Calculated properties

crystal, space group, case, functional, remark, result
hexagonal Mo₂TaCN₂, "P-6m2, hexagonal", "(11-20) facet, 7.2 Å thick film", GGA-PBEsol, -, workfunction 4.51 eV
cubic In₇Mg, "Fm-3m, cubic", -, HISS, doubtful, density of states within about 0.4 eV of the Fermi energy 0.456 states/eV per atom
gamma-AlTi, "P4/mmm, tetragonal", "zirconium incorporated on the titanium sublattice, site fraction 1/16", r²SCAN, -, substitution energy E_sub 0.09 eV
Sr3Pd2Ge4, C2/m, -, MACE-MPA-0 (machine-learned potential), -, G_VRH 25.44 GPa; E_VRH 65.37 GPa; νH 0.285; polycrystalline longitudinal elastic wave velocity vl 3.885 km/s; transverse acoustic velocity vT in polycrystalline form 2.132 km/s; θD^el 241.2 K
TiNbSi4, C2/m, "(100) surface, 13.6 Å film", r2SCAN+SOC, doubtful: it includes the strain energy of another functional's geometry, specific surface energy 1.64 J m⁻²
hexagonal InCu₆Ag, "P-6m2, hexagonal", "neutral oxygen in an interstitial position, 24-atom cell, μi = μi(pure element)", r²SCAN, -, E_form -0.44 eV
BaRh2P2, I4/mmm, "Ir substituting for Rh, 1 in 10", DFT-LDA, -, density of states within about 0.4 eV of the Fermi energy 0.657 states/eV per atom
CdHgSeTe, P3m1, "Cl substituting for Se (site 1 of 3), 1 in 9", PBE0-1/3, doubtful, total spin moment ms of the cell 0.000 μB; highest spin magnetic moment among all atomic sites 0.000 μB
orthorhombic GaO, "Immm, orthorhombic", -, HSE, -, calculated energy gap 3.02 eV
orthorhombic Hg₂Cd₃Se₂S₃, "Imm2, orthorhombic", -, Stillinger-Weber (force field), -, compression modulus 60 GPa
CdHgS2, I-42d, "neutral S vacancy, 32-atom cell, from the pure elements", DFT-LDA, doubtful: it includes the strain energy of another functional's geometry, E_form 2.36 eV
alpha-MoB2, P6/mmm, "neutral C interstitial, 24-atom cell", AM05, -, density of states within about 0.4 eV of the Fermi energy 0.350 states/eV per atom